DFT results

Task: estimate the rVV10 result for the (111) surface plane of RhNi$_3$ (Pm$\bar{3}$m, #221) (d$_{slab}$ = 4.1 Å).
Answer: surface energy 2.0 J/m2

Task: estimate the HSE06 result for the (101) surface plane of Co$_2$CuAl$_3$ (P4/mmm, #123) (d$_{slab}$ = 13.4 Å) (remark: doubtful: it includes the strain energy of another functional's geometry).
Answer: surface energy 2.5 J/m2

Task: estimate the r²SCAN result for the (010) surface plane of alpha-Nb$_2$C (Pnma, #62) (d$_{slab}$ = 7.7 Å).
Answer: surface energy 3.2 J/m2

Q: What does vdW-DF3-opt1 give for the (110) surface plane of YScIrZn (F$\bar{4}$3m, #216) (d$_{slab}$ = 4.7 Å) (remark: doubtful: it includes the strain energy of another functional's geometry)?
A: The surface energy is 1.2 J/m2.

Q: What does GGA-PBEsol give for the (10$\bar{1}$0) surface plane of In$_2$AlAs$_3$ (P6$_3$mc, #186) (d$_{slab}$ = 7.3 Å)?
A: The surface energy is 0.5 J/m2.

Q: What does PET-MAD-S 1.6 (machine-learned potential) give for the (110) surface plane of Hf$_3$Zn$_2$ (P4/mmm, #123) (d$_{slab}$ = 4.6 Å)?
A: The surface energy is 1.9 J/m2.

Task: estimate the GGA-PBEsol result for the (11$\bar{2}$0) surface plane of Ir$_2$RhCo$_3$ (P3m1, #156) (d$_{slab}$ = 6.6 Å).
Answer: surface energy 2.8 J/m2

Task: estimate the PBEsol+SOC result for the (001) surface of GdS2 (P21/c) (3.9 Å film).
Answer: surface energy 0.6 J/m2

Task: estimate the WC result for the (100) surface plane of AlB$_2$PAs$_2$ (Imm2, #44) (d$_{slab}$ = 3.5 Å) (remark: doubtful: it includes the strain energy of another functional's geometry).
Answer: surface energy 0.9 J/m2

Task: estimate the r2SCAN+SOC result for the (100) surface plane of Pd$_8$Cu$_2$In (C2/m, #12) (d$_{slab}$ = 6.6 Å) (remark: doubtful: it includes the strain energy of another functional's geometry).
Answer: surface energy 1.8 J/m2

Q: What does r²SCAN give for the (110) surface plane of Sc$_4$ZrPd$_5$ (P4/mmm, #123) (d$_{slab}$ = 9.1 Å)?
A: The surface energy is 1.3 J/m2.

Q: What does r²SCAN give for the (110) surface plane of IrRhZnSn (F$\bar{4}$3m, #216) (d$_{slab}$ = 4.4 Å)?
A: The surface energy is 1.5 J/m2.

Task: estimate the HSE06 result for the (010) surface plane of TaNb$_2$Mo$_3$ (Amm2, #38) (d$_{slab}$ = 4.8 Å) (remark: doubtful: it includes the strain energy of another functional's geometry).
Answer: surface energy 3.2 J/m2

Task: estimate the HSE12s result for the (100) surface plane of Ti$_2$Ni$_2$Ga (P4/mbm, #127) (d$_{slab}$ = 10.0 Å) (remark: doubtful: it includes the strain energy of another functional's geometry).
Answer: surface energy 2.4 J/m2

Q: What does r2SCAN+rVV10 give for the (101) surface plane of NbNi (P4/mmm, #123) (d$_{slab}$ = 13.2 Å) (remark: doubtful: it includes the strain energy of another functional's geometry)?
A: The surface energy is 2.7 J/m2.

Task: estimate the rVV10 result for the (10-10) surface of Zr3Co2PtAl3 (P-62m) (18.0 Å film) (remark: doubtful: it includes the strain energy of another functional's geometry).
Answer: surface energy 2.3 J/m2

Task: estimate the r²SCAN result for the (11$\bar{2}$0) surface plane of ordered Mg$_{0.5}$Cd$_{0.5}$S$_{0.75}$Te$_{0.25}$ (P3m1, #156) (d$_{slab}$ = 6.3 Å).
Answer: surface energy 0.4 J/m2

Task: estimate the r²SCAN result for the (110) surface plane of Gd$_3$CuO$_6$ (P$\bar{1}$, #2) (d$_{slab}$ = 5.9 Å) (remark: doubtful: the cells may differ in a second way, such as a distortion that only some of them made, so their differences needn't come from the stated change).
Answer: surface energy 1.0 J/m2

Q: What does HSE03 give for the (110) surface plane of Ti$_2$WRh (P4/mmm, #123) (d$_{slab}$ = 6.6 Å) (remark: doubtful: it includes the strain energy of another functional's geometry)?
A: The surface energy is 2.8 J/m2.

Task: estimate the r²SCAN result for the (010) surface plane of MgVO$_3$ (Cmcm, #63) (d$_{slab}$ = 5.1 Å).
Answer: surface energy 0.9 J/m2

Task: estimate the r²SCAN result for Hg1 Sn1 Te4 Tl2(1 0 0) surface (I$\bar{4}$2m) (film 8.4 angstroms in thickness).
Answer: surface energy 0.2 J/m2

Q: What does GGA-PBEsol give for the (101) surface plane of CsIF (I4/mmm, #139) (d$_{slab}$ = 8.5 Å)?
A: The surface energy is 0.1 J/m2.

Q: What does r2SCAN+SOC give for the (001) surface plane of ZrS$_2$ (Fd$\bar{3}$m, #227) (d$_{slab}$ = 5.1 Å) (remark: doubtful: it includes the strain energy of another functional's geometry)?
A: The surface energy is 0.5 J/m2.

Q: What does vdW-DF3-opt1 give for the (010) surface plane of Zr$_2$Ta$_2$MoC$_5$ (Imm2, #44) (d$_{slab}$ = 9.0 Å) (remark: doubtful: it includes the strain energy of another functional's geometry)?
A: The surface energy is 1.8 J/m2.